AlSiTe (R-3m, no. 166) by the study of doping limits (r2SCAN+rVV10, against HSE06's band edges) -> n-type Fermi-level limit below E<sub>C</sub> 0.38 eV, p-type doping limit relative to the valence band maximum -0.63 eV
Tm<sub>2</sub>MgTiO<sub>6</sub> (P2<sub>1</sub>/c, no. 14) by the study of doping limits (r2SCAN, against HSE06's band edges) -> n-type Fermi-level limit below E<sub>C</sub> 0.33 eV, p-type doping limit relative to the valence band maximum 1.93 eV, minimum of the electron and hole doping limits 0.33 eV